Formula  Space group  Theory  Result
CeAl2AmO6  Imm2  r2SCAN+U  site moments (Ce) 0.88 μB; site moments (Am) 5.58 μB
Nb3VO8  Cm  r2SCAN+U  site moments (V) 1.92 μB
BeAm2Si2O7  P-421m  DFT (r2SCAN)  site moments (Am) 6.20 μB
ZrFe4In  F-43m  DFT (r2SCAN)  site moments (Zr) -0.69 μB; site moments (Fe) 2.61 μB; site moments (In) -0.09 μB
K3CeCu2Cl9  C2/m  r2SCAN+rVV10  site moments (Ce) 0.80 μB; site moments (Cu) 0.27 μB
Na<sub>3</sub>Ce<sub>2</sub>TiSe<sub>6</sub>  C2/m, #12  r2SCAN+rVV10  site moments (Ce) 1.01 μB; site moments (Ti) 0.86 μB
InV(BF4)F2  P1  r2SCAN+U+rVV10  site moments (V) 2.18 μB
Fe<sub>22</sub>ZnC<sub>6</sub>  Fm-3m, #225  DFT (r2SCAN)  site moments (Zn) -0.10 μB; site moments (C) -0.20 μB
MgNi<sub>3</sub>B  Pm-3m, #221  DFT (r2SCAN)  site moments (Ni) 0.17 μB
NiPd6Pt2  C2/m  DFT (r2SCAN)  site moments (Ni) 1.25 μB; site moments (Pt) 0.30 μB
Ni<sub>2</sub>RuIr<sub>2</sub>  Immm, #71  DFT (r2SCAN)  site moments (Ni) 0.55 μB; site moments (Ru) -0.04 μB; site moments (Ir) 0.18 μB
Ba<sub>2</sub>Cu<sub>2</sub>F<sub>7</sub>  P-1, #2  r2SCAN+U  site moments (Cu) 0.41 μB